crystal	case	functional	defect formation enthalpy ΔH_f [eV]
alpha-ThSi2	neutral Si vacancy, Th-rich case, periodic cell with 30 atoms	r2SCAN meta-GGA	-0.77